First-principles data

- Be16Ge8Si7CP32 [I-4]: r2SCANh calculated band gap with spin-orbit coupling 1.56 eV, density 2.99 g/cm³, energy above competing phases 37 meV/atom
- barium gallium iodide BaGa<sub>2</sub>I<sub>6</sub> [P4<sub>2</sub>/m, no. 84]: r2SCAN+rVV10 net moment 0.00 μB/atom
- intermetallic CoBe<sub>3</sub>(112) surface [I4/mmm, no. 139]: r²SCAN work function 5.14 eV
- chalcopyrite ZnSiSb<sub>2</sub>: r²SCAN bulk modulus 57 GPa
- Ti3Pb [P63/mmc], (10-10) surface: r²SCAN work function 4.30 eV
- bismuth oxide Bi<sub>16</sub>O<sub>25</sub> [I-42m, no. 121]: HSE06 (remark: the magnetic order is undecided) largest atomic moment 0.71 μB, magnetisation 0.03 T
- (10-10)-oriented PrPd3Zn2 surface [#191]: r²SCAN surface energy 1.33 J/m2
- radium cadmium oxide RaCd<sub>15</sub>O<sub>16</sub> [Im-3m, no. 229]: HSE06 density 8.26 g/cm³, energy above competing phases 47 meV/atom
- barium cobalt manganese oxide Ba<sub>5</sub>Co<sub>4</sub>MnO<sub>14</sub> [P2<sub>1</sub>, no. 4], interstitial Cl atom (Cl<sub>i</sub>): r2SCAN+U binding energy of one added Cl atom -0.84 eV, volume that one added Cl atom takes up 17.1 Å³, change of the cell's net moment with one Cl atom added -1 μB
- Ti<sub>4</sub>In<sub>2</sub>CN(10-10) surface [P-3m1, no. 164], slab: large: RPBE adsorption energy of H by RPBE -0.43 eV, adsorption energy of OH by RPBE -1.141 eV, adsorption energy of H less that of OH by RPBE 0.71 eV
- rubidium terbium oxide RbTbO<sub>2</sub> [R-3m, no. 166]: r²SCAN volume 17.3 Å³/atom
- intermetallic BaCu<sub>3</sub>Al<sub>2</sub> [Cmmm, no. 65]: r²SCAN bulk modulus 68 GPa